Calculated properties

formula	system	method	remark	result
Ru (0001), bare	reaction Si(OH)(OtBu)3 → C12H27O4Si* + H* (by O-H scission; Si(OH)(OtBu)3 = tris(tert-butoxy)(hydroxy)silane) at a full inhibitor layer of aniline (bound by aniline → C6H6N* + ½ H2; 1.9 per nm²), surface cell area 1.57 nm², p = 10 Pa	transition-state theory on rev-vdW-DF2//r2SCAN+rVV10	not checked against measurements; assumes that the H is carried off; with estimated vibrations	lg(r_net / s⁻¹) per site, competing pathways excluded, T = 150 °C 4.2; lg(r_net / s⁻¹) per site, competing pathways excluded, T = 250 °C 3.7; lg(r_net / s⁻¹) per site, competing pathways excluded, T = 350 °C 2.9
hydroxylated h-La2O3(0001) with 10.0 OH nm⁻²	reaction [C6H6N]* + MoCl5 → Cl* + [C6H6N]MoCl4 at a full inhibitor layer of aniline (bound by aniline + OH* → C6H6N* + H2O; 3.3 per nm²), less one molecule per cell,, surface cell area 1.20 nm², p = 10 Pa	transition-state theory on r2SCAN+rVV10	not checked against measurements; in the adsorbed product the ligand only bridges to the surface; the adsorbed precursor is ionized, so this holds only at about one per cell; the slab has a lower form; the surface has many forms, and lower ones may exist; with estimated vibrations	lg(r_net / s⁻¹) per site, competing pathways excluded, T = 250 °C 4.1; lg(r_net / s⁻¹) per site, competing pathways excluded, T = 400 °C 4.1; lg(r_net / s⁻¹) per site, competing pathways excluded, T = 550 °C 4.0
amorphous RuO2 film on Ru(0001) bearing 3.8 OH/nm² (model of the native oxide on Ru)	reaction [C4H11O3P]* + Ru(tmm)(CO)3 → [C4H11O3P]Ru(tmm)(CO)2* + CO (Ru(tmm)(CO)3 = tricarbonyl(trimethylenemethane)ruthenium) at a full inhibitor layer of butylphosphonic acid (bound by BuPO3H2 + OH* → PC4H10O3* + H2O; 3.8 per nm²), less one molecule per cell,, surface cell area 1.57 nm², p = 10 Pa	transition-state theory on optB88-vdW//r2SCAN+rVV10	not checked against measurements; an unconfirmed saddle; its electronic state is in doubt; one patch of a glass that a learned potential made; the reference layer relaxed to a lower form; the separated products may be too high; with estimated vibrations	lg(r_net / s⁻¹) per site, competing pathways excluded, T = 150 °C -13.1; lg(r_net / s⁻¹) per site, competing pathways excluded, T = 250 °C -10.8; lg(r_net / s⁻¹) per site, competing pathways excluded, T = 350 °C -9.2
amorphous Al2O3 bearing 7.2 fluorine atoms per square nanometer	reaction Ru(PhEt)(Et-chd) → Ru(PhEt)* + Et-chd (Ru(PhEt)(Et-chd) = (1-ethyl-1,4-cyclohexadiene)(ethylbenzene)ruthenium), surface cell area 1.11 nm², p = 10 Pa	transition-state theory on rev-vdW-DF2//r2SCAN+rVV10	this method missed its lab check on sticking probabilities; a higher saddle may lie on the way; a lower path may exist; crowded by its periodic images; one patch of a glass that a learned potential made; the saddle may be that of another motion; the slab has a lower form	lg(r_net / s⁻¹) per site, competing pathways excluded, T = 150 °C -12.0; lg(r_net / s⁻¹) per site, competing pathways excluded, T = 250 °C -9.5; lg(r_net / s⁻¹) per site, competing pathways excluded, T = 350 °C -7.9; lg(r_net / s⁻¹) per site, competing pathways excluded, T = 450 °C -6.7
bare TiN(100)	reaction Mo(CO)6 → Mo(CO)5* + CO* at a full inhibitor layer of benzenethiol (bound by PhSH → C6H5S* + ½ H2; 2.8 per nm²), less one molecule per cell,, 1.78 nm² cell, gas at 10 Pa	transition-state theory on optB88-vdW//r2SCAN+rVV10	not checked against measurements; its electronic state is in doubt; the inhibitors move aside, over an unknown barrier; the product can fall back, so it assumes a further step that takes 1 s; with estimated vibrations	lg(r_net / s⁻¹) per site, competing pathways excluded, T = 150 °C -4.4; lg(r_net / s⁻¹) per site, competing pathways excluded, T = 250 °C -6.6; lg(r_net / s⁻¹) per site, competing pathways excluded, T = 350 °C -8.0
Cu (111), bare	reaction [C6H5S]* + Ru(tmm)(CO)3 → [C6H5S]Ru(tmm)(CO)2* + CO (Ru(tmm)(CO)3 = tricarbonyl(trimethylenemethane)ruthenium) at a full inhibitor layer of benzenethiol (bound by PhSH → C6H5S* + ½ H2; 5.4 per nm²), surface cell area 1.48 nm², p = 10 Pa	transition-state theory on r2SCAN+rVV10	not checked against measurements; from a constrained structure, not a true saddle; the final products' energy is unknown; with estimated vibrations	lg(r_net / s⁻¹) per site, competing pathways excluded, T = 150 °C -110.9; lg(r_net / s⁻¹) per site, competing pathways excluded, T = 250 °C -89.9; lg(r_net / s⁻¹) per site, competing pathways excluded, T = 350 °C -75.6
amorphous WO3 with 4.1 OH per nm² (a model of tungsten's native oxide), carrying the product of O-H* + Ru(cymene)(chd) → O-Ru(chd)(cymene·H)*	reaction Ru(chd)(cymene·H)* + H2 → RuH(chd)* + cymene·H2 (with further changes of bonds), surface cell area 1.46 nm², p = 10 Pa	transition-state theory on HSE06-D3(BJ)//r2SCAN+rVV10	not checked against measurements; a lower path may exist; one patch of a glass that a learned potential made; other bonds change too	lg(r_net / s⁻¹) per site, competing pathways excluded, T = 150 °C -8.0; lg(r_net / s⁻¹) per site, competing pathways excluded, T = 250 °C -5.7; lg(r_net / s⁻¹) per site, competing pathways excluded, T = 350 °C -4.1; lg(r_net / s⁻¹) per site, competing pathways excluded, T = 450 °C -2.9
W (110), bare	reaction Ta(NMe2)5 → Ta(NMe2)4* + NMe2* (Ta(NMe2)5 = pentakis(dimethylamido)tantalum) at a full inhibitor layer of aniline (bound by aniline → C6H6N* + ½ H2; 2.7 per nm²), surface cell area 1.48 nm², p = 10 Pa	transition-state theory on r2SCAN+rVV10	not checked against measurements; a product has no bond to the surface, and might desorb; with estimated vibrations	lg(r_net / s⁻¹) per site, competing pathways excluded, T = 150 °C -27.0; lg(r_net / s⁻¹) per site, competing pathways excluded, T = 250 °C -23.1; lg(r_net / s⁻¹) per site, competing pathways excluded, T = 350 °C -20.5